Simulation summary

* tetragonal Ca<sub>4</sub>CdCu<sub>3</sub>O<sub>8</sub> (space group #139): MACE-MPA-0 (machine-learned potential) B<sub>0</sub> 116 GPa
* monoclinic CGe<sub>4</sub>Sn (space group #8): PET-OMAD-S (machine-learned potential) B<sub>0</sub> 78 GPa
* orthorhombic Ba<sub>2</sub>S<sub>3</sub>SeTi (space group #71): PBEsol B<sub>0</sub> 60 GPa
* orthorhombic Cd<sub>5</sub>S<sub>4</sub>Te<sub>2</sub>Zn (space group #25): PET-OMat-S (machine-learned potential) B<sub>0</sub> 47 GPa
* tetragonal As<sub>2</sub>MgPd<sub>5</sub>Y (space group #123): r2SCAN B<sub>0</sub> 130 GPa
* orthorhombic Nb<sub>2</sub>Si<sub>6</sub>Ta (space group #21): r2SCAN B<sub>0</sub> 188 GPa
* Y2SnC (space group R-3m): PET-OMat-S (machine-learned potential) B<sub>0</sub> 73 GPa
* Al2SiSe (space group I-42d): PBEsol B<sub>0</sub> 63 GPa
* cubic Nb<sub>3</sub>Ti (space group #225): PBEsol B<sub>0</sub> 163 GPa
* monoclinic Cs<sub>2</sub>Ga<sub>2</sub>OP<sub>2</sub> (space group #12): SevenNet-l3i5 (machine-learned potential) B<sub>0</sub> 19 GPa
* tetragonal Bi<sub>2</sub>NiZr<sub>4</sub> (space group #140): PBEsol B<sub>0</sub> 87 GPa
* monoclinic GeMg<sub>2</sub>O<sub>8</sub>Sn<sub>2</sub> (space group #12): MACE-MPA-0 (machine-learned potential) B<sub>0</sub> 93 GPa
* Ho2PdZn (space group P4/mmm): SevenNet-l3i5 (machine-learned potential) B<sub>0</sub> 79 GPa
* monoclinic Cu<sub>4</sub>Ge<sub>2</sub>Si<sub>2</sub>Y<sub>3</sub> (space group #8): SevenNet-0 (machine-learned potential) B<sub>0</sub> 106 GPa
* tetragonal Ga<sub>2</sub>Ti<sub>2</sub>Y (space group #139): PET-OMat-S (machine-learned potential) B<sub>0</sub> 80 GPa
* Ru5PtAg4Cu4 (space group P-1): SevenNet-l3i5 (machine-learned potential) B<sub>0</sub> 149 GPa